Within N12, AlGa4Ir (I4/mcm) (-3.6% biaxial strain in the (001) plane) is found to have an average DOS within approximately ±0.4 eV of the Fermi level of 0.349 states/eV per atom, an E(ε) − E(0) of 30.76 meV per atom and a mean in-plane stress σ_∥ (positive = tensile) of -8.483 GPa.
Within r²SCAN, NiAgF4 (P21/c) (spins up-up-down-down) is found to have an average DOS within approximately ±0.4 eV of the Fermi level of 0.562 states/eV per atom, a highest spin moment of any atom of 1.501 μ_B and a ΔE with respect to the FM-start solution of 122.9 meV per Ni atom.
Ta2Ca3NaO9 (P-3m1) (on the lattice of NaBa3Ta2O9) was studied in r²SCAN, where its average DOS within approximately ±0.4 eV of the Fermi level equals 0.543 states/eV per atom.
Sn3Si3C4Ge2 (P3m1) (at 1 GPa) was studied in rVV10, where its average DOS within approximately ±0.4 eV of the Fermi level equals 0.137 states/eV per atom.
V2NiCoSb4 (P312) was studied in r²SCAN, where its average DOS within approximately ±0.4 eV of the Fermi level equals 0.714 states/eV per atom, its spin polarization near E_F equals 20.46 %, its highest spin moment of any atom equals 2.360 μ_B and its total-energy difference E − E(ordered P-3m1) equals -31.60 meV per atom.
Ti2CaO4 (Cmcm) (+0.5% biaxial strain in the (001) plane) was studied in PBEsol, where its average DOS within approximately ±0.4 eV of the Fermi level equals 0.425 states/eV per atom, its E(ε) − E(0) equals 0.557 meV per atom and its mean in-plane stress σ_∥ (positive = tensile) equals 1.738 GPa.
Within SCAN+rVV10, Co2La2Mg (Cmmm) (spins ferromagnetic) is found to have an average DOS within approximately ±0.4 eV of the Fermi level of 0.806 states/eV per atom, a spin polarization near E_F of -23.00 % and a highest spin moment of any atom of 1.344 μ_B.
Within vdW-DF2, TiNbMoCu (Pmmm) is found to have an average DOS within approximately ±0.4 eV of the Fermi level of 0.965 states/eV per atom.
Hf4S2Se5Te (P3m1) was studied in MS1, where its average DOS within approximately ±0.4 eV of the Fermi level equals 0.172 states/eV per atom.
ordered Ta0.25Nb0.75N (Cm) was studied in rev-vdW-DF2, where its average DOS within approximately ±0.4 eV of the Fermi level equals 0.207 states/eV per atom.
Within PBEsol, Pt12CuMnTa2 (I4/mmm) (+0.5% biaxial strain in the (001) plane) is found to have an average DOS within approximately ±0.4 eV of the Fermi level of 0.621 states/eV per atom, a spin polarization near E_F of 11.13 %, a highest spin moment of any atom of 3.861 μ_B, an E(ε) − E(0) of 0.759 meV per atom and a mean in-plane stress σ_∥ (positive = tensile) of 1.555 GPa.
Nb3HfSi2C6 (P3m1) was studied in rSCAN, where its average DOS within approximately ±0.4 eV of the Fermi level equals 0.369 states/eV per atom.
RuUB4 (Cmmm) (+3% uniaxial strain along [001], other dimensions held) was studied in r2SCAN+rVV10, where its average DOS within approximately ±0.4 eV of the Fermi level equals 0.878 states/eV per atom, its E(ε) − E(0) equals 12.11 meV per atom and its uniaxial stress (tension positive) equals 12.33 GPa.
Mn3Co2Ni7 (Pmmm) (-1.5% uniaxial strain along [100]) was studied in PBEsol, where its average DOS within approximately ±0.4 eV of the Fermi level equals 1.304 states/eV per atom, its spin polarization near E_F equals 19.49 %, its highest spin moment of any atom equals 2.803 μ_B, its E(ε) − E(0) equals 1.160 meV per atom and its uniaxial stress (tension positive) equals -2.415 GPa.
Within v2-sregTM, In3Al2B2N7 (I4mm) (at 9 GPa) is found to have an average DOS within approximately ±0.4 eV of the Fermi level of 0.093 states/eV per atom.
Within PBEsol, Al2Zn2Ti2Hf (P2/m) is found to have an average DOS within approximately ±0.4 eV of the Fermi level of 0.731 states/eV per atom.
Within SCAN, Co2AgS4 (Fd-3m) is found to have an average DOS within approximately ±0.4 eV of the Fermi level of 0.436 states/eV per atom.
Within PBEsol, Sn3Gd (P4/mmm) (-0.5% uniaxial strain along [110]) is found to have an average DOS within approximately ±0.4 eV of the Fermi level of 0.861 states/eV per atom, a highest spin moment of any atom of 6.955 μ_B, an E(ε) − E(0) of 0.097 meV per atom and a uniaxial stress (tension positive) of -0.337 GPa.
Within r²SCAN, Ruddlesden–Popper V2Sr3O7 (+2.4% uniaxial strain along [100]) is found to have an average DOS within approximately ±0.4 eV of the Fermi level of 0.306 states/eV per atom, a spin polarization near E_F of 94.96 %, a highest spin moment of any atom of 1.014 μ_B, an E(ε) − E(0) of 4.459 meV per atom and a uniaxial stress (tension positive) of 4.711 GPa.
copper(II) hexafluorozirconate (CuZrF6) (P-3) was studied in r²SCAN, where its average DOS within approximately ±0.4 eV of the Fermi level equals 0.271 states/eV per atom, its spin polarization near E_F equals -100 %, its highest spin moment of any atom equals 0.779 μ_B and its total-energy difference E − E(ordered R-3) equals 95.09 meV per atom.
Within PBEsol, Ag2RhSrF8 (I-4m2) (at 2 GPa) is found to have an average DOS within approximately ±0.4 eV of the Fermi level of 0.403 states/eV per atom, a spin polarization near E_F of 68.66 % and a highest spin moment of any atom of 0.768 μ_B.
Within PBEsol, FeAcSrO4 (I4mm) (spins 120° spiral) is found to have an average DOS within approximately ±0.4 eV of the Fermi level of 0.411 states/eV per atom, a highest spin moment of any atom of 3.228 μ_B and a relative energy ΔE (FM start = 0) of 110.5 meV per Fe atom.
Within r2SCAN+SOC, Pb4Pd4La3 (Immm) is found to have an average DOS within approximately ±0.4 eV of the Fermi level of 0.600 states/eV per atom.
Al3MnY3SiGe (P-6) (no spin) was studied in r²SCAN, where its average DOS within approximately ±0.4 eV of the Fermi level equals 0.736 states/eV per atom.